Ca4Sb2S (space group I-42d) | HSE06 + SOC | Seebeck tensor component Saa at 900 K without doping 773 uV/K | Sc (undoped, 900 K) -139 uV/K
kravtsovite (PdAg₂S) | HSE06 + SOC | Sc (undoped, 300 K) 4 uV/K | Sc (undoped, 600 K) 5 uV/K | Sc (undoped, 900 K) 5 uV/K